Calculated properties

Calculations on Zr2Ti3N5 (space group C2/m) with r2SCAN yield a V/N of 10.6 Å³ per atom.

Calculations on Cd₃SeTe₂ (space group P-3m1, no. 164) with PBE (remark: doubtful) yield a near-Fermi-level density of states (DOS, window half-width ≈ 0.2 eV) of 0.354 states/eV per atom.

With GFN1-xTB (tight binding), we obtain for Ti3GeO8 (space group Cmmm) (+1.2% biaxial strain in the (010) plane) a V/N of 9.5 Å³ per atom.

Calculations on cubic perovskite lead(II) titanate (optimized from Pm-3m input geometry) with SCAN yield a structural energy difference relative to the P4mm form of 28.48 meV/atom.

Calculations on FeCo (space group P-6m2, no. 187) (fixed TiCo cell) with PBEsol (remark: doubtful) yield a magnetic moment of 2.24 Bohr magnetons per atom. Experiment gives unstrained FeCo (CuZn type, Pm-3m) a saturation moment per atom of 2.35 μB (0 K, ordered state).

Calculations on ordered Ba₀.₈Sr₀.₂O (space group I4/mmm, no. 139) with PBEsol yield a harmonic average of the effective mass of holes over crystal directions of 1.029 mₑ.

With revPBE, we obtain for HfNb₃N₄ (space group Cm, no. 8) a calculated energy band gap of 0.00 eV.

Calculations on YScV₂Si₄S₄ (space group I4mm, no. 107) (ε_biax = +2.4% in the (001) plane, all other strains zero) with LDA yield a near-Fermi-level density of states (DOS, window half-width ≈ 0.4 eV) of 0.492 states/eV per atom.